[B2GP-PLYP-D3(BJ)//ωB97X-D3(BJ)] gaseous CoCp2, name: bis(cyclopentadienyl)cobalt (remark: a ground state's spin is unsure): electronic spin-state splitting E_quartet − E_doublet = 0.55 eV
[PBE0-D3(BJ)//ωB97X-D3(BJ)] gaseous IrCl2(OH)⁺, doublet, cation of: dichloro(hydroxo)iridium: electronic spin-state splitting E_quartet − E_doublet = 0.37 eV